DFT results

## triclinic NaGeTe2 [No. 2], (10-1) facet
DFT (r2SCAN) results
surface energy σ: 0.2 J m⁻²

## rhombohedral SrBi3O6 [No. 148], (11-20) facet
DFT (r2SCAN) results
remark: perhaps lowered by a distortion
surface energy σ: 0.3 J m⁻²

## Ta5Sb4 [I4/m], (210) surface
DFT (r2SCAN) results
remark: perhaps lowered by a distortion
surface energy σ: 1.0 J m⁻²

## trigonal CaSiTeO6 [No. 149], (11-22) facet
DFT (r2SCAN) results
surface energy σ: 1.2 J m⁻²

## tetragonal Zr3Si2 [No. 127], (310) facet
DFT (r2SCAN) results
surface energy σ: 2.1 J m⁻²

## monoclinic MgSnAsP [No. 9], (20-1) facet
r²SCAN+rVV10 results
surface energy σ: 0.8 J m⁻²

## rhombohedral KYO2 [No. 166], (0001) facet
DFT (r2SCAN) results
surface energy σ: 0.8 J m⁻²

## CaTa2Al4 [I4/mmm], (101) surface
DFT (r2SCAN) results
surface energy σ: 1.7 J m⁻²